DFT results

Task: estimate the r²SCAN result for Y2Se2Te (Immm) (remark: doubtful).
Answer: hole mass (harmonic mean over directions) 0.347 m_e

Task: estimate the r2SCAN+rVV10 result for SnPtTe2S2 (P-1).
Answer: hole mass (harmonic mean over directions) 0.325 m_e, median energy of the optical transitions 2.481 eV and energy of mixing from SnPtTe4 and SnPtS4 in the C2/m structure 45.99 meV/atom

Q: What does r2SCAN+rVV10 give for a 2D slab of BeTlSbCl₆ (P3, trigonal) (1 layer)?
A: The hole mass (harmonic mean over directions) is 2.531 m_e.

Task: estimate the r2SCAN+rVV10 result for SnGeO₃ (R3̄, rhombohedral) (remark: doubtful: differences from other cells or methods may come from unequal k-meshes, smearings or other settings).
Answer: hole mass (harmonic mean over directions) 0.497 m_e